DFT results

Compound & Case & Functional & Remark & Fermi-referenced Hf 4f binding energy of the solid minus the vacuum-referenced value for HfF$_4$ gas [eV] \\
\hline
m-HfO$_2$(010) between two W(110) contacts (5.6 extra O/nm²) & Hf atom (bonded to 6 O at 2.02 to 2.34 Å and 1 C at 2.23 Å; bonded to the added C; 3.1 Å into the monoclinic HfO2(010) from the electrode's outer plane) at C on O's site (1.5 Å outside the electrode's outer plane) in a stack & r2SCAN ΔSCF & atoms' shifts narrowly missed their lab check; one small model of the interface; the oxide's binding energies are probably too high & -8.86 \\